| Formula | Functional | Relative total energy (Cm phase taken as zero) [meV/atom] |
|---|---|---|
| B-tantalum pentoxide | PBEsol | -36.97 |